Formula; System; Theory; Remark; Transition level above valence band of amorphous In2O3 (-1/-2) [eV]
interstitial O near the interface of amorphous HfO2 on amorphous In2O3; 2.9 Å into the amorphous In2O3 from interface 2, bonded to 1 Hf + 2 In at charge +1, bonded to 4 In at charge -2; HISS; "one site in one model; a metastable level in HSE06; not converged with the cell's size; its depth differs with its charge; the same calculation in HSE06 missed its lab check"; 1.68